Computed values

compound	case	theory	remark	result
polar tetragonal (P4mm) KNbO₃(001) slab between the (001) faces of two short-circuited gold electrodes	17 cation planes thick, ending in KO, fcc Au strained to fit the film, abrupt single-domain model	r2SCAN+rVV10	not checked against measurements; a band edge is near the Fermi level in r2SCAN+rVV10, so carriers may spill into the film	normal component of the electric field within the film (negative if directed against the polarisation) -1.3 MV/cm
aqueous reaction HF + H4O6Si2 (SMILES O[Si]1(O)O[Si](O)(O)O1) → Si(OH)3(OSiF(OH)2)	undissociated molecules at 1 mol/L in pure water, no explicit solvent	ωB97M-V/SMD//B3LYP-D4	checked against only a few measurements; the continuum hydrates HF too weakly	ΔG_rxn at 25 °C -111.8 kJ mol⁻¹; ΔrE (electronic) -146.2 kJ mol⁻¹
adsorbed CH₂C(O)CHC(CH₂)O on Co(0001)	-	rev-vdW-DF2	-	adsorbate net charge from Bader charge analysis -1.53 e; Δφ on adsorption at 0.85 nm² per adsorbate -0.70 eV; wavenumber of the stiffest harmonic adsorbate mode 3041 cm-1
the gas-phase dissociative electron attachment e⁻ + MoO2S → MoO2 + S⁻	-	PBE0-D3(BJ)//ωB97X-D3(BJ)	not checked against measurements	thermochemical threshold at 0 K 2.07 eV